Computed values

We ran r2SCAN meta-GGA on vacant O site near the boundary between non-crystalline Al2O3 and non-crystalline InGaZn4O7 (0.7 angstroms inside the Al2O3 (amorphous) from interface 1) (remark: one site in one model; one charge is only metastable; includes a wider rearrangement of the stack; a lower structure may be missing; the same calculation in HSE06 missed its lab check) and found that its ε(+2/+1) − E_VBM, a-InGaZn4O7 is 2.95 eV and its ε(+2/0) − E_VBM, a-InGaZn4O7 is 2.26 eV.
When V_Zn close to the interface of amorphous HfO2 deposited on amorphous InGaZn4O7 (2.2 angstroms inside the InGaZn4O7 (amorphous) from interface 1) is calculated with r2SCAN meta-GGA (remark: one site in one model; a metastable level in HSE06; the glass itself may hold the carrier; the defect moves or rebonds away from this site; includes a wider rearrangement of the stack; the same calculation in HSE06 missed its lab check), the ε(+1/0) − E_VBM, a-InGaZn4O7 is 0.43 eV and the ε(0/-2) − E_VBM, a-InGaZn4O7 is 0.35 eV.